First-principles data

Task: estimate the MEAM (force field) result for the (010) face of MnFeCo₂ (space group No. 44) (thickness t = 8.0 Å).
Answer: surface energy 2.0 J/m2